Calculated properties

* BeCd3S2Se2 in #156, neutral S vacancy (next to 4 Cd), 32-atom supercell, elemental reference states: DFT (PBEsol) formation enthalpy 2.65 eV
* GeSb2Se2Te2, neutral Ge vacancy in a sheet, 28-atom supercell, elemental reference states: DFT (PBE) (remark: doubtful: it includes the strain energy of another functional's geometry) formation enthalpy 0.88 eV